We ran r2SCAN meta-GGA on Re3 Zr4 in P6/mmm and found that its calculated electronic band gap is 0.00 eV.
When Ba2 O2 Sr1 in P-3m1 is calculated with r2SCAN meta-GGA, the photon-energy span of the optically clear window above the lowest-lying plasmon mode is 0.90 eV, the photon-energy span of the hyperbolic band is 0.19 eV, the metric chroma (C*) is 43, the L* colour parameter is 56, the a* (redness/greenness) is 19 and the b* value is 38.
We ran r2SCAN meta-GGA on Bi1 Te1 Th1 in P4/nmm and found that its phonon-limited electrical resistivity at room temperature in the lowest-resistivity direction is 15.91 micro-ohm cm.
When FeB-type YNi is calculated with linear response in PBEsol, the electron-phonon coupling constant is 0.44.
When Ag1 Al8 Cd1 in R3m is calculated with GGA-PBEsol, the volume per atom is 16.7 A^3/atom.
When ordered Na0.25Li0.75I in P3m1 is calculated with r2SCAN+rVV10, the net spin moment is 0.00 μ_B/atom.
We ran r2SCAN meta-GGA on Bi3 K1 O6 in R3 (remark: without LO-TO splitting) and found that its top zone-centre optical mode is 595 cm-1.
We ran r2SCAN+rVV10 on HgIBr in I212121 and found that its calculated density is 6.16 g/cm^3, its energy relative to the most stable decomposition products is 28 meV per atom and its energy of cohesion is 1.64 eV atom⁻¹.
We ran r2SCAN+rVV10 on Ag1 Cs1 I2 in Cmcm and found that its volume per atom is 39.8 A^3/atom.
When GaSn2TaO6 in R3 is calculated with HSE06 hybrid DFT, the calculated electronic band gap is 2.70 eV.
We ran r2SCAN meta-GGA on Ir1 Sc1 Sn1 in Pnma and found that its rms Fermi velocity is 1.95 10⁵ m/s.
We ran r2SCAN+rVV10 on Bi2 Hg1 P2 in C2/m and found that its net spin moment is 0.00 μ_B/atom.
When O2 Ti1 in P2/m is calculated with r2SCAN meta-GGA, the formation energy per atom is -3.29 eV atom⁻¹. Experiment gives O2 Ti1 (phase not stated) a formation enthalpy of -944.7 kJ/mol (298 K).
We ran r2SCAN meta-GGA on K2CuP in Cmcm and found that its volume per atom is 26.0 A^3/atom.
When Al2 Ca1 H2 in P6/mmm is calculated with r2SCAN meta-GGA, the formation energy per atom is -0.28 eV atom⁻¹.
When Bi1 Sb1 Te1 in P3m1 (compare: elements) is calculated with GGA-PBEsol, the GGA-PBEsol atomic volume is 32.30 A^3/atom and the PBEsol formation enthalpy ΔHf at 0 K is -0.121 eV atom⁻¹.